DFT results

1. interstitially incorporated La in amorphous Al3O3N, charge: +3, configurational average over supercells: r²SCAN (remark: a learned potential made the glass) Bader charge of La (at the start of migration) 2.12 e, net spin moment (at the start of migration) 0.0 μB, distance from La to its nearest atom (at the start of migration) 2.29 Å, strain energy of the glass (at the start of migration) 5.73 eV
2. VN in P-6m2, La migration by the vacancy mechanism, on V's site, paired with a vacancy of V: r²SCAN (remark: a structure wasn't relaxed in its final electronic state) Bader charge of La (at the transition state) 1.51 e, magnetic moment of La (at the transition state) 0.01 μB, relaxation volume (at the transition state) 17.4 Å³, shortest La-N distance (at the transition state) 2.21 Å, shortest La-V distance (at the transition state) 2.73 Å